DFT results

crystal, space group, functional, result
tetragonal SrMg9Ga2, I41/amd, r2SCAN, quadrupole coupling size (Ga) 12.8 MHz; highest NQR line (Ga) 7.16 MHz
orthorhombic AlTaO4, Pnc2, r2SCAN, quadrupole coupling size (Ta) 2445 MHz; highest NQR line (Ta) 524 MHz
trigonal KAgTcBr6, P-31c, r2SCAN+rVV10, quadrupole coupling size (Br) 235 MHz; highest NQR line (Br) 119 MHz
NbCoNi, Cmcm, r2SCAN, quadrupole coupling size (Co) 9.57 MHz; highest NQR line (Co) 2.02 MHz; field gradient Vzz (Ni) -1.30 ×10²¹ V/m²; field gradient's asymmetry (Ni) 0.33; quadrupole coupling size (Ni) 5.10 MHz; highest NQR line (Ni) 2.60 MHz